| crystal | symmetry | case | theory | remark | work function [eV] | lab value |
|---|---|---|---|---|---|---|
| CuZnAsBr | No. 160 | 2D form, layer count 4 | PBE+D3(BJ) | doubtful | 4.98 | - |
| SnCuO2 | No. 99 | 2D form, layer count 2 | rVV10 | doubtful | 5.13 | - |
| CoPtNi | No. 44 | (010) surface, 3.6 Å thick film | DFT (PBE) | - | 4.91 | - |
| Fe2P-type Pt2Ge | No. 189 | (10-10) surface, 5.9 Å thick film | r2SCAN meta-GGA | - | 5.07 | - |
| tungsten carbide | No. 194 | (10-10) surface, 10.1 Å thick film | DFT (PBEsol) | - | 4.59 | WC (P-6m2): work function = 4.3 eV |
| ordered Sn0.75Si0.25S2 | - | antimony substituting for tin (SbSn) (site 2 of 2) in a sheet, 1 out of 6 | DFT (PBE) | - | 5.71 | - |
| Ni | Fm-3m | (001) surface, 10.4 Å film | revPBE | - | 4.78 | work function = 5.22 eV ((001) face) |
| NiAl2 | No. 71 | (001) surface, 16.0 Å thick film | DFT (PBEsol) | - | 4.18 | - |